DFT results

According to r2SCAN+rVV10, free-standing monolayer 1H-MoS2 with one Mo vacancy (in a periodic sheet of 80 atoms) has a total magnetic moment of 0.00 Bohr magnetons, a radius of the widest straight channel through the sheet (to the nuclei) of 1.91 Å and a largest displacement of an atom as the defect relaxes of 0.08 Å.

At the RPBE + transition-state theory with r2SCAN vibrations level, Hf on Al's site paired with one Al vacancy in Al3Hf in I4/mmm (D022 structure) (remark: the same calculation in r2SCAN missed its lab check on diffusion in compounds; its lowest form is Hf vacancy plus 2 × Hf on Al's site) shows a log₁₀(D$_{d}$ / cm² s⁻¹) of the defect itself at 300 °C, perpendicular to the c axis of -16.1.